We ran r2SCAN+rVV10 on RbHgI3·H2O in No. 9 and found that its O quadrupolar coupling magnitude is 9.52 MHz and its highest-frequency O NQR line is 2.61 MHz.